{"compound": "CaPt4Ag", "space_group": "F-43m, #216", "system": "Cd atom occupying an Ag lattice site (Cd_Ag), 1 out of 8", "method": "r²SCAN+SOC", "remark": "doubtful", "N(E) within ~0.4 eV of E_F [states/eV per atom]": 0.511}
{"compound": "HfNbTi2O8", "space_group": "Pmm2, #25", "method": "r²SCAN+D3(BJ)", "N(E) within ~0.4 eV of E_F [states/eV per atom]": 0.400}
{"compound": "InGaAs2", "space_group": "Amm2, #38", "method": "PBEsol", "N(E) within ~0.4 eV of E_F [states/eV per atom]": 0.348}
{"compound": "GdOs2", "space_group": "P63/mmc", "system": "neutral Gd vacancy, 36-atom cell", "method": "r2SCAN", "N(E) within ~0.4 eV of E_F [states/eV per atom]": 0.867, "spin polarization ratio near the Fermi energy [%]": 2.13, "total magnetic moment per cell [Bohr magnetons]": 73.74, "maximum local spin moment [Bohr magnetons]": 7.150}
{"compound": "ScHfRhCo", "space_group": "F-43m, #216", "system": "Au atom occupying a Rh lattice site (Au_Rh), 1 out of 8", "method": "HISS", "N(E) within ~0.4 eV of E_F [states/eV per atom]": 0.267, "spin polarization ratio near the Fermi energy [%]": 70.73, "total magnetic moment per cell [Bohr magnetons]": 10.04, "maximum local spin moment [Bohr magnetons]": 1.804}
{"compound": "YCu2Al3", "space_group": "P6/mmm, #191", "system": "Zn atom occupying an Al lattice site (Zn_Al), 1 out of 18", "method": "GAM", "N(E) within ~0.4 eV of E_F [states/eV per atom]": 0.258}
{"compound": "Ag4GeSb3Te8", "space_group": "R-3m, #166", "system": "neutral antisite Ge on the Te sublattice (Ge_Te) (next to 3 Ag and 3 Sb), periodic cell with 32 atoms", "method": "r²SCAN+SOC", "N(E) within ~0.4 eV of E_F [states/eV per atom]": 0.339}
{"compound": "Ti2Ir3Pt3", "space_group": "Pmmm, #47", "system": "neutral vacant Ti site (Vac_Ti), periodic cell with 32 atoms", "method": "HSE12", "N(E) within ~0.4 eV of E_F [states/eV per atom]": 0.318}
{"compound": "HfTa2V3C6", "space_group": "P4mm, #99", "method": "r²SCAN+SOC", "N(E) within ~0.4 eV of E_F [states/eV per atom]": 0.476}
{"compound": "SrIrCuO5", "space_group": "C2/c, #15", "system": "neutral vacant Ir site (Vac_Ir), periodic cell with 32 atoms", "method": "LDA", "remark": "doubtful: the cell, or its vacuum, may be too small for this result", "N(E) within ~0.4 eV of E_F [states/eV per atom]": 0.765, "total magnetic moment per cell [Bohr magnetons]": 0.003, "maximum local spin moment [Bohr magnetons]": 0.001}
{"compound": "MnPd5Bi", "space_group": "P4/mmm", "system": "neutral Mn vacancy, 28-atom cell", "method": "PBEsol", "N(E) within ~0.4 eV of E_F [states/eV per atom]": 0.632, "spin polarization ratio near the Fermi energy [%]": 15.00, "total magnetic moment per cell [Bohr magnetons]": 12.93, "maximum local spin moment [Bohr magnetons]": 3.953}
{"compound": "Cu4Sn3Bi", "space_group": "Pmm2", "method": "HSE06", "N(E) within ~0.4 eV of E_F [states/eV per atom]": 0.321}
{"compound": "HfAuAg", "space_group": "I4mm, #107", "system": "neutral vacant Ag site (Vac_Ag), periodic cell with 27 atoms", "method": "PBEsol", "N(E) within ~0.4 eV of E_F [states/eV per atom]": 0.491}
{"compound": "Sr2Zn4AlGe3", "space_group": "P-4m2", "system": "neutral B interstitial, 30-atom cell", "method": "HSE06", "N(E) within ~0.4 eV of E_F [states/eV per atom]": 0.186}
{"compound": "Mg2YPd5", "space_group": "I4/mmm", "system": "Pb substituting for Mg, 1 in 8", "method": "r²SCAN+rVV10", "N(E) within ~0.4 eV of E_F [states/eV per atom]": 0.318}
{"compound": "SrPd4Si", "space_group": "Pmma", "method": "r2SCAN", "N(E) within ~0.4 eV of E_F [states/eV per atom]": 0.325}
{"compound": "Pt3In", "space_group": "C2/m, #12", "system": "neutral N interstitial defect (N_i), periodic cell with 32 atoms", "method": "r2SCAN", "N(E) within ~0.4 eV of E_F [states/eV per atom]": 0.542}
{"compound": "VCrPt6", "space_group": "P4/mmm, #123", "system": "Au atom occupying a Pt lattice site (Au_Pt) (next to 8 Pt and 4 V), 1 out of 24", "method": "r2SCAN", "N(E) within ~0.4 eV of E_F [states/eV per atom]": 0.905, "spin polarization ratio near the Fermi energy [%]": 52.14, "total magnetic moment per cell [Bohr magnetons]": 17.71, "maximum local spin moment [Bohr magnetons]": 3.355}
{"compound": "TaNbCu2Al2", "space_group": "Amm2, #38", "method": "HSE06", "remark": "doubtful: the average over energy may be far from the value at the Fermi level itself, and can even change the other way", "N(E) within ~0.4 eV of E_F [states/eV per atom]": 0.461}
{"compound": "YbPdCu4", "space_group": "F-43m, #216", "system": "Pt atom occupying a Cu lattice site (Pt_Cu), 1 out of 16", "method": "AM05", "N(E) within ~0.4 eV of E_F [states/eV per atom]": 0.286}
{"compound": "V6WSi", "space_group": "Pm-3", "method": "mBEEF", "N(E) within ~0.4 eV of E_F [states/eV per atom]": 0.902}
{"compound": "Fe2PtNiN", "space_group": "P4/mmm", "method": "PBEsol", "N(E) within ~0.4 eV of E_F [states/eV per atom]": 0.835, "spin polarization ratio near the Fermi energy [%]": -54.01, "maximum local spin moment [Bohr magnetons]": 2.446}
{"compound": "Fe13Ir3", "space_group": "P4/mmm", "method": "PBEsol", "N(E) within ~0.4 eV of E_F [states/eV per atom]": 0.866, "spin polarization ratio near the Fermi energy [%]": 8.72, "maximum local spin moment [Bohr magnetons]": 2.625}
{"compound": "ScIr2Ga4", "space_group": "R-3m, #166", "method": "HSE06", "N(E) within ~0.4 eV of E_F [states/eV per atom]": 0.358}
{"compound": "La2RhAu3Zn4", "space_group": "P-4m2, #115", "system": "neutral antisite La on the Au sublattice (La_Au) (4-fold site), periodic cell with 30 atoms", "method": "r2SCAN", "N(E) within ~0.4 eV of E_F [states/eV per atom]": 0.582}
{"compound": "SrAuZn2Sn", "space_group": "I4mm, #107", "system": "neutral vacant Au site (Vac_Au), periodic cell with 25 atoms", "method": "PBEsol", "N(E) within ~0.4 eV of E_F [states/eV per atom]": 0.385}
{"compound": "fluorite-type PtAl2", "system": "Sn atom occupying a Pt lattice site (Sn_Pt), 1 out of 16", "method": "r²SCAN+rVV10", "N(E) within ~0.4 eV of E_F [states/eV per atom]": 0.348}
{"compound": "MgY2AlN", "space_group": "P4/mmm, #123", "system": "neutral vacant Y site (Vac_Y), periodic cell with 30 atoms", "method": "PBEsol", "N(E) within ~0.4 eV of E_F [states/eV per atom]": 0.470}
{"compound": "La6AuGa", "space_group": "C2/m, #12", "system": "Zn atom occupying an Au lattice site (Zn_Au), 1 out of 4", "method": "HSE06", "N(E) within ~0.4 eV of E_F [states/eV per atom]": 0.776}
{"compound": "Sr5Bi3", "space_group": "P63/mcm", "system": "Eu substituting for Sr (14-fold site), 1 in 20", "method": "r2SCAN", "remark": "doubtful: the cells may be in different spin or electronic states, so their differences needn't come from the stated change", "N(E) within ~0.4 eV of E_F [states/eV per atom]": 0.197}
{"compound": "SrRh6As4", "space_group": "P-6m2, #187", "system": "Bi atom occupying an As lattice site (Bi_As) (9-fold site), 1 out of 12", "method": "HSE12s", "N(E) within ~0.4 eV of E_F [states/eV per atom]": 0.364}
{"compound": "Pt8Al21", "space_group": "I41/a", "system": "Co substituting for Pt (10-fold site), 1 in 16", "method": "PBEsol", "N(E) within ~0.4 eV of E_F [states/eV per atom]": 0.219}